Calculated properties

Formula	Theory	Remark	Result
Pt<sub>3</sub>Si/aluminum nitride (000-1) stack	DFT (r2SCAN)	-	interface energy 1.36 J/m²
interface between tungsten(110) and ε-TaN-type tantalum nitride (10−11)	r2SCAN+rVV10	-	work of separation 4.20 J/m²; work of adhesion (at most twice the metal's surface energy) 4.20 J/m²; contact angle 86 degrees; spacing 1.48 Å
cubic TiIr<sub>3</sub>(110) on cubic magnesium aluminate (110)	r2SCAN+rVV10	this method failed a lab check: work of separation	work of separation 2.06 J/m²
R-3m KNdTe2(10-14) on F-43m AlAs(110)	r2SCAN+rVV10	-	work of separation 0.33 J/m²; shortest distance across 2.63 Å; interface dipole -0.69 eV
Hf<sub>5</sub>Si<sub>3</sub>/silicon(111) stack, with segregated Te	r2SCAN with HSE06 band edges	this method failed its lab check	electron barrier 0.62 eV; hole barrier 0.50 eV
tantalum hemicarbide/Cd<sub>2</sub>SeTe(001) stack	r2SCAN with HSE06 band edges	this method failed its lab check	electron barrier -0.03 eV; hole barrier 1.13 eV
chalcopyrite copper aluminum ditelluride (103)/tetragonal silver aluminum selenide (103) interface, fit 3	hybrid DFT (HSE06)	not checked against measurements	valence offset (film less substrate) 1.05 eV; conduction offset (film less substrate) 0.85 eV
interface between indium(101) and magnesium tungstate (010)	r2SCAN+rVV10	-	spacing 2.82 Å
antiperovskite Na<sub>3</sub>OCl(100)/cubic silver hexafluoroantimonate (100) interface	r2SCAN+rVV10 with HSE06 band edges	-	valence offset (film less substrate) 2.47 eV; conduction offset (film less substrate) 2.80 eV
interface between molybdenum(110) and ZrO2-terminated barium zirconate (001)	r2SCAN+rVV10 with HSE06 band edges	-	electron barrier 1.06 eV
Ru<sub>2</sub>B<sub>3</sub>/CdZnTe<sub>2</sub>(110) stack	r2SCAN with HSE06 band edges	this method failed its lab check	electron barrier 0.17 eV; hole barrier 1.31 eV
tetragonal zinc tin arsenide (110)/δ-UO<sub>3</sub>(110) interface	r2SCAN+rVV10 with HSE06 band edges	-	valence offset (film less substrate) 1.92 eV; conduction offset (film less substrate) 0.23 eV
PdPb<sub>2</sub>/zinc oxide (0001) stack	r2SCAN with HSE06 band edges	this method failed its lab check	electron barrier -0.37 eV; hole barrier 2.87 eV
P63/mmc Hf(10-10) on C2/c LiTa3O8(010)	r2SCAN+rVV10	this method failed a lab check: work of separation	work of separation 2.90 J/m²
SrZrO3/KNbO3 on KNbO3(001)	a dielectric-dependent hybrid with spin–orbit coupling	-	hole barrier from the first layer into the second -0.453 eV; computed first layer's gap 5.905 eV; computed second layer's gap 2.889 eV
tetragonal NiSi<sub>3</sub>P<sub>4</sub>(102)/monoclinic zirconium trisulfide (001) interface	r2SCAN+rVV10 with HSE06 band edges	-	valence offset (film less substrate) 1.19 eV; conduction offset (film less substrate) 0.13 eV